Computed values

[PW91] monoclinic Mo3ReS4Se4 (Pm, monoclinic), Br at the S position (site 2 of 4), dopant: Br, 25%: near-Fermi-level density of states (DOS, window half-width ≈ 0.4 eV) = 0.204 states/eV per atom
[r2SCAN] In3GaGeTe5 (C2), Bi substituting for Te (site 5 of 5), 1 in 15: near-Fermi-level density of states (DOS, window half-width ≈ 0.4 eV) = 0.369 states/eV per atom
[PBEsol] A15 Mo3Al (Pm-3n, cubic): near-Fermi-level density of states (DOS, window half-width ≈ 0.4 eV) = 0.420 states/eV per atom, Hill-averaged shear modulus GH = 130.4 GPa, E_Hill = 331.4 GPa, C11 = 461.9 GPa, C12 = 129.8 GPa, C44 = 110.9 GPa
[PBE] tetragonal HfTa2C3 (I4/mmm, tetragonal), P at the C position (next to 4 Hf and 2 Ta), sublattice concentration 1/15: near-Fermi-level density of states (DOS, window half-width ≈ 0.4 eV) = 0.307 states/eV per atom
[r2SCAN] δ-tungsten mononitride (P-6m2, hexagonal), neutral C interstitial defect, calculated in a cell of 36 atoms: near-Fermi-level density of states (DOS, window half-width ≈ 0.4 eV) = 0.440 states/eV per atom
[PBE] orthorhombic TiNbAl6 (Cmmm, orthorhombic), neutral Al vacancy (site 2 of 3), calculated in a cell of 48 atoms: near-Fermi-level density of states (DOS, window half-width ≈ 0.4 eV) = 0.423 states/eV per atom
[PBE+D3(BJ)] HfSSe (P-6m2), neutral Hf vacancy (next to 6 Se), 24-atom cell: near-Fermi-level density of states (DOS, window half-width ≈ 0.4 eV) = 0.297 states/eV per atom
[r2SCAN] orthorhombic TaNb2MoAl12 (Pmmm, orthorhombic): near-Fermi-level density of states (DOS, window half-width ≈ 0.4 eV) = 0.231 states/eV per atom